PtPdSi2(010) (space group Pmc21), 12.0 Å slab
functional: DFT (PBEsol)
specific surface energy: 2.24 J m⁻²

InGaAlP3(11-20) (space group P3m1), 8.0 Å slab
functional: LAK
remark: doubtful: it includes the strain energy of another functional's geometry
specific surface energy: 0.83 J m⁻²

delta-WN(11-20), 5.7 Å slab
functional: PET-OMat-S (machine-learned potential)
specific surface energy: 1.67 J m⁻²

Au3Bi (space group Pmmn), (100) surface, 9.1 Å film
functional: DFT (PBEsol)
specific surface energy: 0.87 J m⁻²

TiW(100) (space group Cmmm), 7.8 Å slab
functional: r2SCAN+SOC
remark: doubtful: it includes the strain energy of another functional's geometry
specific surface energy: 2.80 J m⁻²

La2Ni2I(11-20) (space group P-6m2), 6.1 Å slab
functional: DFT (PBEsol)
specific surface energy: 1.01 J m⁻²

FeCoMn2(110) (space group F-43m), 4.0 Å slab
functional: LDA (VWN)
remark: doubtful: it includes the strain energy of another functional's geometry
specific surface energy: 3.17 J m⁻²

CoPdNi (space group I4mm), (100) surface, 3.9 Å film
functional: PET-OMat-S (machine-learned potential)
specific surface energy: 2.02 J m⁻²

cadmoselite (CdSe), (10-10) face, 11.2 Å slab
functional: SevenNet-l3i5 (machine-learned potential)
specific surface energy: 0.24 J m⁻²

ordered K0.5Li0.5NbSe2(11-20) (space group P-3m1), 3.5 Å slab
functional: DFT (PBEsol)
specific surface energy: 0.92 J m⁻²

SnGe3Te4 (space group Cm), (010) surface, 8.4 Å film
functional: PET-MAD-S 1.6 (machine-learned potential)
specific surface energy: 0.25 J m⁻²

zinc-blende GaAs(110), 14.3 Å slab
functional: r2SCAN meta-GGA
specific surface energy: 0.73 J m⁻²
observed: surface energy = 0.86 J/m² (zinc-blende, (110) face)

NbCo6Ge6(10-11) (space group P6/mmm), 3.7 Å slab
functional: PET-OMat-S (machine-learned potential)
specific surface energy: 1.31 J m⁻²

vacancy-ordered double perovskite Rb2SnBr6 (space group Fm-3m), (111) surface, 12.7 Å film
functional: DFT (PBEsol)
remark: doubtful: it includes the strain energy of another functional's geometry
specific surface energy: 0.11 J m⁻²

L12 Au3Ag(111) (space group Pm-3m), 7.0 Å slab
functional: AM05
remark: doubtful: it includes the strain energy of another functional's geometry
specific surface energy: 1.19 J m⁻²

Li2BiNbO6(11-20) (space group R-3), 10.3 Å slab
functional: vdW-DF-cx
remark: doubtful: it includes the strain energy of another functional's geometry
specific surface energy: 1.11 J m⁻²

HfPtSi2(010) (space group Pmc21), 6.8 Å slab
functional: PET-MAD-S 1.6 (machine-learned potential)
specific surface energy: 2.92 J m⁻²

Co3Pd(100) (space group Imm2), 7.7 Å slab
functional: DFT (PBE)
remark: doubtful: it includes the strain energy of another functional's geometry
specific surface energy: 2.04 J m⁻²

YNi2Si2(100) (space group I4/mmm), 3.9 Å slab
functional: MACE-MPA-0 (machine-learned potential)
specific surface energy: 1.62 J m⁻²

TiNb2N3(010) (space group Cmcm), 15.3 Å slab
functional: DFT (PBEsol)
specific surface energy: 2.42 J m⁻²

PtS (space group P42/mmc), (101) surface, 12.1 Å film
functional: PET-OMat-S (machine-learned potential)
specific surface energy: 0.81 J m⁻²

MgZnO2 (space group R-3m), (10-10) surface, 3.5 Å film
functional: DFT-LDA
remark: doubtful: it includes the strain energy of another functional's geometry
specific surface energy: 2.06 J m⁻²

CuPt-type In0.5Ga0.5P(11-20), 4.0 Å slab
functional: PET-MAD-S 1.6 (machine-learned potential)
specific surface energy: 0.60 J m⁻²

BaNiS2 (space group P4/nmm), (001) surface, 8.8 Å film
functional: DFT-LDA
specific surface energy: 0.40 J m⁻²